First-principles data

substitutional Zn at the B site with an adjacent H adatom in a freestanding h-BN monolayer
functional: rev-vdW-DF2
remark: depends on the cell's size; not checked against measurements
association energy (positive if bound) for neutral pair from neutral constituents: 3.99 eV

Al_Mo–V_S complex in free-standing monolayer 2H-MoS2
functional: rev-vdW-DF2
remark: not checked against measurements
association energy (positive if bound) for neutral pair from neutral constituents: 1.41 eV